DFT results

orthorhombic La<sub>7</sub>NaRh<sub>4</sub>Ru<sub>3</sub>Si<sub>5</sub> (space group Imm2) by DFT (r2SCAN) -> shear modulus 26 GPa, E 65 GPa
hexagonal As<sub>13</sub>Ho<sub>14</sub>Si<sub>3</sub> (space group P-6m2) by DFT (r2SCAN) -> shear modulus 57 GPa, E 140 GPa
Bi2O3 (space group C2) by DFT (r2SCAN) -> shear modulus 22 GPa, E 54 GPa; vs expt.: Bi2O3 (β (tetragonal)): Young's modulus 90 GPa (490 nm film on fused quartz, (021) oriented, nanoindentation)
monoclinic C<sub>3</sub>Hf<sub>2</sub>W (space group C2/m) by DFT (r2SCAN) -> shear modulus 197 GPa, E 481 GPa
tetragonal BiCuO<sub>2</sub>PbTe (space group P4/nmm) by r2SCAN+rVV10 -> shear modulus 24 GPa, E 63 GPa
Li9Sr2Cu19 (space group P-3m1) by r2SCAN+rVV10 -> shear modulus 24 GPa, E 59 GPa
ErNi4B (space group P6/mmm) by DFT (r2SCAN) -> shear modulus 86 GPa, E 223 GPa
tetragonal CHfNSc (space group P4/nmm) by DFT (r2SCAN) -> shear modulus 182 GPa, E 431 GPa
Ga3Al5O12 (space group R3c) by DFT (r2SCAN) -> shear modulus 139 GPa, E 351 GPa
MgFeO2 (space group I41/amd) by DFT (r2SCAN) -> shear modulus 86 GPa, E 222 GPa
Ti4Hg2C3 (space group P-3m1) by DFT (r2SCAN) -> shear modulus 70 GPa, E 182 GPa
La2CoHfO6 (space group P21/c) by r2SCAN+U+rVV10 -> shear modulus 67 GPa, E 178 GPa
rhombohedral C<sub>2</sub>TiW (space group R-3m) by DFT (r2SCAN) -> shear modulus 230 GPa, E 557 GPa
hexagonal AlB<sub>6</sub>Hf<sub>2</sub> (space group P6/mmm) by DFT (r2SCAN) -> shear modulus 163 GPa, E 395 GPa
trigonal O<sub>30</sub>PdZn<sub>28</sub> (space group P3) by DFT (r2SCAN) -> shear modulus 39 GPa, E 107 GPa
trigonal CsIr<sub>2</sub>NiTe<sub>6</sub> (space group P-31m) by r2SCAN+rVV10 -> shear modulus 10 GPa, E 27 GPa
monoclinic AlCuGaRbS<sub>4</sub> (space group C2/c) by DFT (r2SCAN) -> shear modulus 24 GPa, E 60 GPa
hexagonal O<sub>2</sub>RbSc (space group P6<sub>3</sub>/mmc) by r2SCAN+rVV10 -> shear modulus 65 GPa, E 164 GPa
cubic BaIrSi (space group P2<sub>1</sub>3) by DFT (r2SCAN) -> shear modulus 20 GPa, E 56 GPa
rhombohedral C<sub>3</sub>NZr<sub>4</sub> (space group R-3m) by DFT (r2SCAN) -> shear modulus 181 GPa, E 433 GPa
monoclinic Cr<sub>7</sub>O<sub>12</sub>Rb<sub>3</sub> (space group C2/m) by DFT (r2SCAN) -> shear modulus 65 GPa, E 165 GPa
orthorhombic BBe<sub>6</sub>N<sub>4</sub>O<sub>4</sub>P (space group Pnma) by r2SCAN+rVV10 -> shear modulus 193 GPa, E 460 GPa
trigonal Hf<sub>2</sub>N<sub>3</sub>Sr (space group P-3m1) by r2SCAN+rVV10 -> shear modulus 145 GPa, E 351 GPa
orthorhombic As<sub>2</sub>CdCl<sub>2</sub>Zn<sub>3</sub> (space group Pmc2<sub>1</sub>) by r2SCAN+rVV10 -> shear modulus 15 GPa, E 41 GPa